First-principles data

Formula & Space group & System & Method & Remark & Result \\
\hline
zircon-type ScPO₄ & - & +1.5% uniaxial strain along [110] & GGA-PBEsol & doubtful & effective mass of electrons 2.31 m0 \\
LaAgOS & P3m1 & - & AM05 & - & calculated Eg (direct) 0.209 eV \\
PbTi₂SnO₆ & P4mm, no. 99 & +0.75% biaxial strain in the (110) plane & HSEsol & - & calculated band gap 1.95 eV \\
Hf₂VN₃ & P2/m, no. 10 & +2.4% biaxial strain in the (001) plane & MACE-MPA-0 (machine-learned potential) & - & average volume per atom 11.2 Å3/atom \\
CaScMnO₄ & P2₁2₁2₁, no. 19 & - & PBE+U & - & magnetic moment per atom 0.00 μ_B/atom \\
Er₄FeAl₆Si₆ & Im3̄m, no. 229 & - & GGA-PBE & - & a-axis lattice constant 8.348 Å \\
ordered AgCl₀.₅I₀.₅ & Amm2, no. 38 & - & rev-vdW-DF2 & - & E_form -0.40 eV atom⁻¹ \\
MgMnSe2 & P-4m2 & at 1.5 GPa & PBE+U & - & magnetic moment per atom 0.00 μ_B/atom \\
AsSI & Pnma, no. 62 & -1% biaxial strain in the (001) plane & PBE0@PBE & - & calculated band gap 2.66 eV \\
CSi7 & Pm & - & DFT-LDA & - & density of states N(E) averaged over approximately EF ± 0.2 eV 0.084 states/eV per atom \\
TaMoN₂ & P3m1, no. 156 & - & SevenNet-l3i5 (machine-learned potential) & - & C44 95.15 GPa; Poisson's ratio (Voigt–Reuss–Hill average) 0.326; polycrystalline longitudinal elastic wave velocity vl 6.202 km s⁻¹; polycrystalline shear wave velocity 3.153 km s⁻¹; Debye temperature (elastic) 479.7 K \\
InAuSb₂ & R3m, no. 160 & - & GGA-PBE & - & frequency of the lowest Γ-point optical mode (negative values denote imaginary frequencies) 23.82 1/cm \\